DFT results

According to DFT (r2SCAN), LiGa2 (space group Fm-3m, No. 225) has an elastic stiffness coefficient c44 of 7.88 GPa, an isotropically averaged Drude plasma energy of 9.518 eV, a product of resistivity and electron mean free path, averaged over directions of 7.242 10⁻¹⁶ Ω m², a VRH Poisson's ratio of 0.422, a speed of sound (longitudinal, polycrystalline) of 3.264 km s⁻¹ and a polycrystalline transverse sound velocity of 1.198 km s⁻¹.
According to PET-OMAD-S (machine-learned potential), Ga3P2As (space group I-4m2, No. 119) has an elastic stiffness coefficient c44 of 56.12 GPa, a VRH Poisson's ratio of 0.256, a Vickers hardness (empirical model) of 6.436 GPa, a speed of sound (longitudinal, polycrystalline) of 5.332 km s⁻¹, a polycrystalline transverse sound velocity of 3.053 km s⁻¹ and an elastic Debye temperature θ_D of 366.4 K.
At the PET-OMAD-S (machine-learned potential) level, SrAg2Si2 (space group I4/mmm, No. 139) shows an elastic stiffness coefficient c44 of 55.32 GPa, a VRH Poisson's ratio of 0.260, a speed of sound (longitudinal, polycrystalline) of 4.733 km s⁻¹, a polycrystalline transverse sound velocity of 2.696 km s⁻¹ and an elastic Debye temperature θ_D of 331.3 K.
According to DFT-PBEsol, SiGe (space group P-3m1) (+3.6% uniaxial strain along [0001]) has an elastic stiffness coefficient c44 of 41.01 GPa, a ΔE vs. the undeformed cell of 14.50 meV atom⁻¹, an applied uniaxial stress (σ > 0 for tension) of 5.919 GPa, a VRH Poisson's ratio of 0.209, a speed of sound (longitudinal, polycrystalline) of 6.030 km s⁻¹ and a polycrystalline transverse sound velocity of 3.659 km s⁻¹.
At the DFT (LDA) level, CuMgPdSn (space group F-43m) shows an elastic stiffness coefficient c44 of 66.29 GPa and a VRH Poisson's ratio of 0.380.
At the PET-OMAD-S (machine-learned potential) level, β-cristobalite-type GeO2 (space group I-42d, No. 122) shows an elastic stiffness coefficient c44 of 26.03 GPa, a VRH Poisson's ratio of 0.197, a speed of sound (longitudinal, polycrystalline) of 3.845 km s⁻¹, a polycrystalline transverse sound velocity of 2.362 km s⁻¹ and an elastic Debye temperature θ_D of 307.1 K. Experimentally, GeO2 (amorphous) has a longitudinal speed of sound of 3.61 km/s (290 K) and a transverse speed of sound of 2.21 km/s (290 K). Experimentally, GeO2 (amorphous, vitreous) has a Poisson's ratio of 0.19 (77 K). Experimentally, GeO2 (tetragonal, P42/mnm) has a Debye temperature of 870 K.
At the DFT-PBEsol level, zinc-blende GaP (space group F-43m) (at 1 GPa) shows an elastic stiffness coefficient c44 of 68.26 GPa, a VRH Poisson's ratio of 0.251, a speed of sound (longitudinal, polycrystalline) of 6.180 km s⁻¹, a polycrystalline transverse sound velocity of 3.566 km s⁻¹ and an elastic Debye temperature θ_D of 435.1 K. In experiments on GaP (F-43m) at ambient pressure, the Poisson's ratio is 0.31 (single crystal), the longitudinal speed of sound is 6.32 km/s (298 K) and the transverse speed of sound is 3.75 km/s. In experiments on GaP (zincblende, F-43m), the C44 is 70.47 GPa (single crystal, 300 K, n-type, 1-8e16 cm-3). In experiments on GaP (zincblende, F-43m) at ambient pressure, the Debye temperature is 456 K.
At the PET-OMAD-S (machine-learned potential) level, O3-NaScO2 shows an elastic stiffness coefficient c44 of 47.92 GPa, a VRH Poisson's ratio of 0.218, a speed of sound (longitudinal, polycrystalline) of 7.507 km s⁻¹, a polycrystalline transverse sound velocity of 4.507 km s⁻¹ and an elastic Debye temperature θ_D of 655.5 K.
At the PET-OMat-S (machine-learned potential) level, WMoRhAl5 (space group P4/mmm) shows an elastic stiffness coefficient c44 of 69.67 GPa, a VRH Poisson's ratio of 0.315, a speed of sound (longitudinal, polycrystalline) of 5.847 km s⁻¹, a polycrystalline transverse sound velocity of 3.041 km s⁻¹ and an elastic Debye temperature θ_D of 409.9 K.
At the DFT-PBEsol level, cubic Na3Sb (space group Fm-3m, No. 225) shows an elastic stiffness coefficient c44 of 26.35 GPa and a VRH Poisson's ratio of 0.279.
According to DFT-PBEsol, Heusler ScPd2Sn has an elastic stiffness coefficient c44 of 67.90 GPa and a VRH Poisson's ratio of 0.385.
At the PET-MAD-S 1.6 (machine-learned potential) level, Hf3CN2 (space group P-3m1, No. 164) shows an elastic stiffness coefficient c44 of 177.8 GPa, a VRH Poisson's ratio of 0.220, a speed of sound (longitudinal, polycrystalline) of 5.602 km s⁻¹, a polycrystalline transverse sound velocity of 3.355 km s⁻¹ and an elastic Debye temperature θ_D of 483.3 K.